DFT results

gaseous Zr(NH2)3⁻, singlet, anion of: triamidozirconium / PBE0-D3(BJ)//ωB97X-D3(BJ) / electronic energy of the triplet relative to the singlet: 0.43 eV
diamond cubic Si (space group Fd-3m), Se on Si's site, charge +1, 1 unpaired electron, no free-carrier scattering / PBEsol (partly with r²SCAN force constants) + T-matrix and Boltzmann transport (remark: the same calculation in r2SCAN missed its lab check on dopants that give free carriers; leaves out scattering by the defect's spin or reorientation; from a small supercell, whose images affect the defect strongly) / threshold defect concentration (lowering the lattice thermal conductivity at 300 K by 10%): 4.9e+18 cm⁻³ / threshold defect concentration (lowering the lattice thermal conductivity at 300 K by 50%): 1e+20 cm⁻³
bare α-Al2O3(0001), surface Al atom (bonded to 3 O, and to Cl of the adsorbate; 0.6 Å above the adsorbate-free surface's top heavy atom; one of 2 alike) beside reacted SiH2Cl2 (split into SiH2 (on O) and 2 × Cl (on Al)), coverage 0.73 per nm² / r²SCAN+rVV10 (remark: other products may be lower) / shortest bond length Al-O: 1.73 Å / longest bond length Al-O: 1.91 Å / bond length Al-Cl (to the adsorbate): 2.13 Å
dissociation step *CHNCH2CH2N → *NCH2CH2N + *CH on the (110) facet of NiAl terminated by both Al and Ni / RPBE//rev-vdW-DF2 / activation barrier from the adsorbed reactant: 1.10 eV
gas-phase reaction ZnCl(OSiMe3) → ZnCl + OSiMe3 / a collision-limit estimate on CCSD(T)//PBE0-D3(BJ) (remark: not checked against measurements) / log10 of an upper bound on the high-pressure rate constant in s⁻¹ (200 °C): -31.3 / log10 of an upper bound on the high-pressure rate constant in s⁻¹ (300 °C): -22.6 / log10 of an upper bound on the high-pressure rate constant in s⁻¹ (400 °C): -16.5
[Cu(C2H4NO2)(OH)]− in water, linear, singlet, ligand bound by 1 amine N; ligand, in any protonation state: glycinate / B3LYP-D4/C-PCM with no outer waters / O-H bond length of the most positive H: 0.968 Å / zero-point energy: 214.3 kJ/mol / coordination number of Cu: 2
amorphous TiO2 film surface with an areal OH density of 4.1/nm², reaction RuCpEt(CO)2 → Ru(C5H5)Et(CO)* + CO (RuCpEt(CO)2 = dicarbonyl(cyclopentadienyl)(ethyl)ruthenium), cell footprint 1.46 nm², gas pressure set to 10 Pa / transition-state theory on HSE06-D3(BJ)//r²SCAN+rVV10 (remark: r2SCAN+rVV10 missed its lab check on sticking probabilities; one patch of a glass that a learned potential made; with estimated vibrations) / log10 of the rate constant of the reaction from the adsorbed state in s⁻¹ (250 °C): -8.4
gas-phase reaction Si(CH3)2(N(CH3)2)2 + cyclo[NHSiH2NHSiH2] → Si(CH3)2(N(CH3)2)(NHSiH2NHSiH2N(CH3)2), second reactant: a molecular model of a silazane ring of two Si; surface modeled: silicon nitride / ωB97X-D3(BJ) / Si-N distance (broken bond, in the product): 5.22 Å / Si-N Mayer bond order (broken bond, in the product): 0.00 / Si-N distance (shorter new bond in the product): 1.71 Å / Si-N Mayer bond order (shorter new bond in the product): 1.17 / Si-N distance (longer new bond in the product): 1.73 Å / Si-N Mayer bond order (longer new bond in the product): 1.10
neutral Ar atom interacting with a neutral Ge atom in vacuum, lowest state identified, spin-unrestricted SCF / scalar-relativistic LDA (remark: unlike r2SCAN's) / net number of unpaired spins (0.5 Å apart): 2
gaseous SbClI, name: chloroiodoantimony / ωB97M-V//ωB97X-D3(BJ) (remark: not checked against measurements) / adiabatic ionization energy: 8.10 eV
β-silicon carbide, lithium atom occupying a silicon lattice site, atoms exchanged with reservoirs of the pure elements / r²SCAN with HSE06 band edges (remark: not checked against measurements) / formation energy with Fermi level in mid gap: 5.49 eV / most stable charge with Fermi level in mid gap: 0.00 e
Sc_Al–V_N pair at the 180° (11-20) DW in wurtzite-phase AlN, armchair polarity inversion boundary, defect pair with q = +1 at (0.333, 0.667, 0) and (0.333, 0.667, -0.5) in nonpolar parent coordinates, areal pair density 1/(107 Å²), migrating boundary held planar / r²SCAN on r²SCAN+rVV10 geometries (remark: not checked against measurements; uncorrected for its images' field, which can attract the wall) / barrier for the wall to step through the defect (easier direction): 1.672 eV / barrier for the wall to step through the defect (harder direction): 1.697 eV / highest overall climb for the wall to pass the defect (easier direction): 2.211 eV / highest overall climb for the wall to pass the defect (harder direction): 2.457 eV
diamond(100)-(2×1), with one H on each dimer atom, surface C atom (bonded to 4 C; 1.8 Å below the surface's top heavy atom; one of 8 alike) / r²SCAN+rVV10 / shortest bond length C-C: 1.52 Å / longest bond length C-C: 1.54 Å
*Ti(CH3)Cl3 + *SiCl3 → *Ti(CH3)Cl2 + *SiCl4 on Si-terminated C54-type TiSi2(111) / rev-vdW-DF2 (remark: this method missed its lab check; only an estimate, as no saddle converged) / activation barrier from the separately adsorbed reactants: 1.34 eV
amorphous indium zinc oxide with an atomic In:Zn ratio of 5:1, O atom (bonded to 2 In and 2 Zn at 1.94 to 2.19 Å), defect-free, melt-quenched sample 1 / LAK on r²SCAN geometries (remark: such values missed their lab check; a learned potential made the glass) / quadrupole coupling C_Q of ¹⁷O: -1.49 MHz
amorphous SiO2 film surface with an areal OH density of 4.1/nm², reaction Ru(chd)(CO)3 → Ru(chd)(CO)2* + CO (Ru(chd)(CO)3 = tricarbonyl(1,3-cyclohexadiene)ruthenium) at a full inhibitor layer of bis(dimethylamino)dimethylsilane (bound by SiMe2(NMe2)2 + H* → SiC4H12N* + C2H7N; 2.1 per nm²), less one molecule per cell,, cell footprint 1.45 nm², gas pressure set to 10 Pa / transition-state theory on rev-vdW-DF2//r²SCAN+rVV10 (remark: not checked against measurements; one patch of a glass that a learned potential made; the reference layer relaxed to a lower form; the slab has a lower form; with estimated vibrations) / Arrhenius activation energy of the reaction from the adsorbed state (250 °C): 1.63 eV / log10 of the rate constant of the reaction from the adsorbed state in s⁻¹ (250 °C): -1.3 / log10 of the reverse rate constant in s⁻¹ (250 °C): 11.2 / Arrhenius activation energy of desorption of the gaseous product (250 °C): 0.20 eV / log10 of the rate constant of desorption of the gaseous product in s⁻¹ (250 °C): 11.6 / log10 of the reaction probability per collision (250 °C): -14.5
Cu2O(100) with 5.6 bridging OH per nm² (a model of copper's native oxide), reaction O-[C4H12NSi]* + Hf(NMe2)4 → O-Hf(NMe2)3* + [C4H12NSi]NMe2 (Hf(NMe2)4 = tetrakis(dimethylamido)hafnium) at a full inhibitor layer of bis(dimethylamino)dimethylsilane (bound by SiMe2(NMe2)2 + H* → SiC4H12N* + C2H7N; 1.4 per nm²), less one molecule per cell,, 1.43 nm² cell, gas at 10 Pa / transition-state theory on r²SCAN+rVV10 (remark: not checked against measurements; with estimated vibrations) / log10 of the prefactor of the reaction from the adsorbed state in s⁻¹ (250 °C): 13.1 / log10 of the rate constant of the reaction from the adsorbed state in s⁻¹ (250 °C): -4.6
amorphous In-Ga-Zn-O (In:Ga:Zn = 5:1:6), O atom (bonded to 2 In, 1 Ga and 1 Zn; 3.62 Å from the defect) at interstitial H (charge +1; as a hydroxyl; nearest metals Zn at 2.5 Å, Zn at 2.6 Å, In at 2.6 Å, In at 2.6 Å and In at 2.8 Å) / r²SCAN (remark: not checked against measurements; a learned potential made the glass; without the cell's charged background, about 0.2 eV higher per unit of positive charge; with the core hole its sign may differ) / initial-state O 1s binding-energy shift (relative to its element's mean in the defect-free film): 0.99 eV / initial-state O 1s binding-energy shift (relative to the same atom without the defect): -0.02 eV
bromellite (beryllia), hydrogen interstitial neighboring the hydrogen interstitial, in the q = 0 charge state / r²SCAN (remark: such values missed their lab check, which had only other elements) / initial-state Be 1s binding-energy shift from the perfect crystal (mean over 3 atoms 1.7 Å from the defect's centre): 0.61 eV / initial-state Be 1s binding-energy shift from the perfect crystal (mean over 3 atoms 2.3 Å from the defect's centre): 0.21 eV / initial-state Be 1s binding-energy shift from the perfect crystal (mean over 2 atoms 3.2 Å from the defect's centre): -0.13 eV
amorphous In-Ga-Zn-O (In:Ga:Zn = 1:2:1), O atom (bonded to 2 In and 1 Ga at 1.90 to 2.25 Å), defect-free, melt-quenched sample 3 / LAK on r²SCAN geometries (remark: such values missed their lab check; a learned potential made the glass) / quadrupole coupling C_Q of ¹⁷O: 4.51 MHz
W5Si3 (space group I4/mcm), W vacancy / r²SCAN (remark: not checked against measurements) / migration volume (along c): -0.1 Å³ / Vineyard attempt frequency (along c): 550 THz / magnitude of the saddle's imaginary frequency (along c): 3.8 THz
first transition state in the aqueous cleavage of the Si-O bond of Si(OH)3-OSn(OH)3 (a cluster model of a silicate of Sn) by HF2⁻, 3 further explicit waters, etchant at 1 mol/L, associative path; at this point: Si-F forms / ωB97M-V/SMD//B3LYP-D4 / Si-O Wiberg bond order (bond to the leaving group): 0.77 / intrinsic atomic orbital charge on the central Si: 1.88 e / intrinsic atomic orbital charge on the leaving O: -1.05 e / Si-F Wiberg bond order (forming bond): 0.27
aniline adsorbed on hydroxylated monoclinic HfO2(-111), with 2.3 terminal OH and 2.3 bridging OH per nm², intact molecule, surface coverage 0.76 nm^-2 / r²SCAN+rVV10 / deformation energy of the surface: 0.24 eV / deformation energy of the adsorbate: 0.03 eV / interaction energy of the deformed adsorbate and surface: -1.96 eV / nonlocal dispersion term of the adsorption energy: -0.46 eV
pristine Mo(110) surface, reaction MoF6 → MoF5* + F* (dissociative adsorption), A = 1.12 nm² per surface cell / rev-vdW-DF2//r²SCAN+rVV10 (remark: not checked against measurements; a structure isn't fully relaxed; other bonds change too) / reaction energy (from the separated reactants to the product): -4.87 eV